Calculated properties

Compound & Case & Functional & Remark & Result \\
\hline
vacuum-separated Hf0.5Zr0.5O2 (-101) slab containing 8 cation layers and constructed from the monoclinic structure (space group P21/c) & Hf and Zr ordered on alternate planes, 3 peroxide-forming O added to each side of the 35 Å² slab cell & r2SCAN on r2SCAN+rVV10 geometries & not checked against measurements & surface energy (mean of both faces, relative to the crystal and free O2 at 0 K) 2.20 J/m²; energy relative to the bulk monoclinic (P21/c) phase and free O2 at 0 K 602.2 meV per cation; energy change from the bare film (per O added as a peroxide, taking up O2, negative if favorable) 0.492 eV; magnitude of the difference between its faces' vacuum levels 0.00 eV \\
freestanding HfO2 membrane with (001) faces and 8 cation layers, derived from the tetragonal P42/nmc polymorph & indexed with a = 3.6 Å, b = 3.6 Å, c = 5.2 Å, no adsorbates & LDA on r2SCAN+rVV10 geometries & not checked against measurements & surface energy (mean of both faces) 1.75 J/m²; energy relative to the bulk monoclinic (P21/c) phase 462.7 meV per cation; energy of the crystal that it was cut from relative to the bulk monoclinic (P21/c) phase 114.6 meV per cation; magnitude of the difference between its faces' vacuum levels 0.00 eV \\
vacuum-separated ZrO2 (110) slab containing 8 cation layers and constructed from the monoclinic structure (space group P21/c) & with 1 NH in place of 1 O per face in a 39 Å² surface unit cell & HSE06 on r2SCAN+rVV10 geometries & not checked against measurements & surface energy (mean of both faces, relative to the crystal and free NH3 and H2O at 0 K) 1.85 J/m²; energy relative to the bulk monoclinic (P21/c) phase and free NH3 and H2O at 0 K 555.9 meV per cation; energy change from the bare film (per O replaced by NH, taking up NH3 and giving off H2O, negative if favorable) 1.150 eV \\